Computed values

1. Ni3Pd3GeSi2 in P-6, no. 174: r2SCAN atomic volume 12.8 Å³ per atom
2. normal spinel Ga2CuO4: PBEsol (remark: not the ground state; doubtful) electronic DOS in a window of about ±0.4 eV centered on the Fermi energy 0.483 states/eV per atom, spin polarization around the Fermi energy -28.17 %